crystal  space group  system  functional  result
Nb<sub>2</sub>Se  #129  -  isotropic Eliashberg theory in r2SCAN  superconducting temperature by isotropic Eliashberg theory 6.6 K
CoRu<sub>3</sub>  #194  -  r2SCAN, from the Fermi surface  mean plasma frequency 4.68 eV
ZrSeS  P3m1  temperature: 300  HSE06+D3  lattice thermal conductivity along c at 300 K by the Boltzmann equation in HSE06 4.30 W/(m K)
CuRuO<sub>4</sub>  #30  -  r2SCAN+DMFT at 600 K  resistivity's change with a tenth of the assumed scattering rate 68 %